Simulation summary

Task: estimate the GGA-PBEsol result for Ca₂AgAuAs₂ [P6̄m2, no. 187].
Answer: C33 72.70 GPa, C44 27.11 GPa, Poisson's ratio from the Hill-averaged bulk and shear moduli 0.283, polycrystalline longitudinal sound velocity 4.014 km s⁻¹, polycrystalline transverse sound velocity 2.209 km s⁻¹ and Debye characteristic temperature from elastic data 262.8 K

Task: estimate the GGA-PBEsol result for Au₅Ag₄Zn₄ [I4/m, no. 87].
Answer: C33 157.2 GPa, C44 41.16 GPa, Poisson's ratio from the Hill-averaged bulk and shear moduli 0.410, polycrystalline longitudinal sound velocity 3.568 km s⁻¹, polycrystalline transverse sound velocity 1.392 km s⁻¹ and Debye characteristic temperature from elastic data 186.7 K